compound; space group; case; theory; computed band-gap energy [eV]
Al3PAs2; P3m1; at 3 GPa; DFT-HSE06; 2.00